DFT results

crystal & symmetry & case & method & remark & surface energy [J/m2] \\
\hline
Fe3Ni & P4/mmm & (310) surface & DFT-r2SCAN & - & 2.6 \\
BiCl8Sb & Pnma & (101) slab & r²SCAN+rVV10 & - & 0.1 \\
CoCr4LiS8 & F-43m & (310) slab & DFT-r2SCAN & - & 0.8 \\
AcVGe3 & P63/mmc & (10-10) surface & DFT-PBEsol & - & 1.1 \\
AlFe8Hf2Ta & P-4m2 & (102) slab & DFT-r2SCAN & - & 2.6 \\
CuGaMn4Se8 & F-43m & (111) slab & DFT-r2SCAN & - & 0.5 \\
Cd2FP & I41/amd & (211) slab & r²SCAN+rVV10 & perhaps lowered by a distortion & 0.7 \\
HfTi2 & P6/mmm & (21-30) slab & DFT-r2SCAN & - & 2.2 \\
Mg2CoRh5B2 & P4/mbm & (100) surface & DFT-r2SCAN & - & 2.1 \\
LiHg2Ni4AlO8 & P2/m & (102) surface & r²SCAN+U & may be polar & 1.1 \\
V3CoNi2Si3 & Pnma & (101) surface & DFT-r2SCAN & - & 2.5 \\
BeFe6Si & P-6m2 & (0001) slab & DFT-r2SCAN & - & 2.2 \\
MgSn3Te4 & Pm-3m & (310) slab & r²SCAN+rVV10 & - & 0.4 \\
Fe9Ge & C2 & (310) slab & DFT-r2SCAN & - & 2.1 \\
MgNa2Pb & Cmcm & (310) slab & DFT-r2SCAN & - & 0.4 \\
rutile magnesium difluoride & P42/mnm & (101) slab & DFT-r2SCAN & - & 0.9 \\